First-principles data

KInSe2 in I-42d was studied in HSEsol, where its magnetic moment equals 0.00 μB per atom.
NaMg4As3 in R-3m was studied in PBE, where its magnetic moment equals 0.00 μB per atom.
Within r2SCAN, NaH in F-43m is found to have a magnetic moment of 0.00 μB per atom.
AgZn2InS4 in Pc was studied in r2SCAN, where its magnetic moment equals 0.00 μB per atom.
Within LDA, Cu2Sb-type MnAlGe in P4/nmm is found to have a magnetic moment of 0.53 μB per atom. Experimentally, it has a saturation moment per atom of 0.567 μB (Cu2Sb type, spontaneous moment).
Within r2SCAN, KSi3O5N in P2_1 is found to have a magnetic moment of 0.00 μB per atom.
Within r2SCAN, MnFe2IrO8 in P2 is found to have a magnetic moment of 0.01 μB per atom.
Pt4CuAl3 in Pbam was studied in PBE, where its magnetic moment equals 0.00 μB per atom.
Y7ScO12 in Pa-3 was studied in r2SCAN, where its magnetic moment equals 0.00 μB per atom.
Ag2GeTe2 in P-3m1 was studied in PBE, where its magnetic moment equals 0.00 μB per atom.
Within PBE, CuTiF6 in P-1 is found to have a magnetic moment of 0.00 μB per atom.
Within r2SCAN, cubic CaFeO3 is found to have a magnetic moment of 0.76 μB per atom.
CaNiSb in Pnma was studied in PBE, where its magnetic moment equals 0.00 μB per atom.
YCCl in P2_1/c was studied in r²SCAN+rVV10, where its magnetic moment equals 0.00 μB per atom.
Zr4Ru5Rh2As6 in I4/mmm was studied in PBE, where its magnetic moment equals 0.00 μB per atom.
BaGe2 in P42/mmc was studied in r2SCAN, where its magnetic moment equals 0.00 μB per atom.